DFT results

Formula & Case & Theory & Remark & Core-level C 1s binding energy (from the vacuum level of the adsorbate-free surface, calibrated to one measured line) [eV] \\
\hline
α-quartz SiO2(0001) with 9.7 geminal silanols per nm² & C atom (in C2H6Al; bonded to 3 H and Al; one of 2 alike) of the adsorbed product of the step O-H* + AlMe3 → O-AlMe2* + CH4, coverage 0.70 per nm² & PBEsol ΔSCF on r²SCAN+rVV10 geometries & its lab check passed, but had no case like this; the product may have lower forms & 288.67 \\
(001)-oriented monoclinic HfO2 after surface hydroxylation (7.6 × 10¹⁴ OH/cm² in bridging sites) & C atom (bonded to O and 2 C) of intact adsorbed hexafluoroacetylacetone (enol), adsorbate coverage of 0.95 per nm² & PBEsol ΔSCF on r²SCAN+rVV10 geometries & its lab check passed, but had no case like this; at best metastable, as a reacted form is lower & 291.75 \\